DFT results

formula; space group; method; remark; formation energy [eV/atom]; measured
Ti4S6TeSe; P1; r²SCAN+D3(BJ); -; -1.3; -
Sc₄Rh₈Zn₂InGa; I4/mmm; r²SCAN; -; -0.9; -
Hg₃S₂Se; P-4m2; MACE-MPA-0 (machine-learned potential); -; -0.2; -
NaIBr₂; R-3m; SCAN; doubtful: it includes the strain energy of another functional's geometry; -1.1; -
FeCo₂Pt₅; Cm; r²SCAN; -; -0.2; -
Co₂IrSi₂; P3m1; PET-OMat-S (machine-learned potential); -; -0.1; -
TiIn₃C₃; P6₃/mmc; PET-OMat-S (machine-learned potential); -; 0.7; -
stibnite (Sb₂S₃); -; r²SCAN+D3(BJ); -; -0.4; formation enthalpy = -36 kcal/mol (298 K)